Q: What does PBE0@PBE give for ordered Mg₀.₅Cd₀.₅S (P3m1, #156) (same cell size and shape as MgCdSe₂)?
A: The calculated smallest direct gap is 3.080 eV.

Q: What does GGA-PBE give for VO (R-3m, #166)?
A: The calculated band gap is 0.8 eV.

Q: What does GGA-PBE give for TiSiO₄ (P2, #3)?
A: The volume is 17 Å³/atom.

Task: estimate the WC result for CuPt-ordered In₀.₅Ga₀.₅P (uniaxial strain ∥ [0001]: +0.5%).
Answer: calculated smallest direct gap 0.605 eV
When unstrained In0.5Ga0.5P (CuPt-ordered, R3m) is measured, the band gap is 1.85 eV (298 K, ordered alloy, smallest gap observed).

Q: What does r²SCAN give for Cd₃SSe₂ (Cm, #8)?
A: The lattice constant a is 22.26 Å, the lattice constant b is 4.283 Å, the lattice constant c is 6.982 Å, the density is 5.262 g/cm³, the mean distance to the nearest neighbour is 2.594 Å and the β of the conventional cell is 90.02 °.

Task: estimate the PBE+D3(BJ) result for CdZrO2Br2 (P4mm).
Answer: lattice constant a 3.681 Å, lattice constant c 8.421 Å, density 5.754 g/cm³ and mean distance to the nearest neighbour 2.436 Å

Task: estimate the r²SCAN result for NbBr₅ (I4/m, #87) (remark: doubtful: it includes the strain energy of another functional's geometry).
Answer: formation energy -1.1 eV/atom
As measured, NbBr5 (phase not stated) has a formation enthalpy of -556.05 kJ/mol (single crystal, 298 K, direct bromination calorimetry).

Q: What does SevenNet-0 (machine-learned potential) give for TaSiC2 (P63mc)?
A: The lowest optical phonon at the zone centre (negative if imaginary) is 55.78 cm⁻¹.

Q: What does LDA give for MgZnGe₂O₆ (R3, #146)?
A: The calculated smallest direct gap is 3.188 eV.

Task: estimate the PET-OMat-S (machine-learned potential) result for CdHgZn₃Te₅ (Cm, #8) (uniaxial strain ∥ [001]: +1%).
Answer: energy relative to the unstrained cell 0.298 meV/atom and uniaxial stress, positive in tension 0.304 GPa

Q: What does LDA give for PdAsSe (Immm)?
A: The calculated band gap is 0.0 eV.

Q: What does MACE-MPA-0 (machine-learned potential) give for BaSrTiSnO6 (F-43m) (remark: without LO-TO splitting)?
A: The highest zone-center phonon frequency is 742 cm-1.